Calculated properties

Formula  Space group  Method  Screening parameter [Å⁻¹]
CsCaSb  P4/nmm  a fit to the RPA's screening (on r2SCAN's bands)  1.08
KI  P63/mmc  a fit to the RPA's screening (on r2SCAN's bands)  1.14
GaMgCl3  #148  a fit to the RPA's screening (on r2SCAN's bands)  1.20
alpha-cesium chloride  -  a fit to the RPA's screening (on r2SCAN's bands)  1.27
beta-gallium oxyhydroxide  #31  a fit to the RPA's screening (on r2SCAN's bands)  1.50
4H-PbI2  P63mc  a fit to the RPA's screening (on r2SCAN's bands)  1.11
Na9(N3)Cl8  C2/m  a fit to the RPA's screening (on r2SCAN's bands)  1.26
rhombohedral potassium iodate  #160  a fit to the RPA's screening (on r2SCAN's bands)  1.30
2H-cadmium iodide  -  a fit to the RPA's screening (on r2SCAN's bands)  1.19
BaMg2Bi2  P-3m1  a fit to the RPA's screening (on r2SCAN's bands)  1.08
TlBiCl6  C2  a fit to the RPA's screening (on r2SCAN's bands)  1.20
IrPTe  Pbca  a fit to the RPA's screening (on r2SCAN's bands)  1.41
Rb4K4I7Br  P-43m  a fit to the RPA's screening (on r2SCAN's bands)  1.18
LiGeBr3  #148  a fit to the RPA's screening (on r2SCAN's bands)  1.16
ZnPb2TeO6  #225  a fit to the RPA's screening (on r2SCAN's bands)  1.41
Ag3PO4  P-43n  a fit to the RPA's screening (on r2SCAN's bands)  1.42
Cd3Br2  P-3m1  a fit to the RPA's screening (on r2SCAN's bands)  1.14
MgLi2Cl4  #65  a fit to the RPA's screening (on r2SCAN's bands)  1.30
Na2SiTeO6  #2  a fit to the RPA's screening (on r2SCAN's bands)  1.40
cubic cesium tin bromide  -  a fit to the RPA's screening (on r2SCAN's bands)  1.03
strontium hydride fluoride  #131  a fit to the RPA's screening (on r2SCAN's bands)  1.30
ZnS3  #113  a fit to the RPA's screening (on r2SCAN's bands)  1.20
CdCl2-type CdBr2  R-3m  a fit to the RPA's screening (on r2SCAN's bands)  1.23
MgLiI3  #162  a fit to the RPA's screening (on r2SCAN's bands)  1.15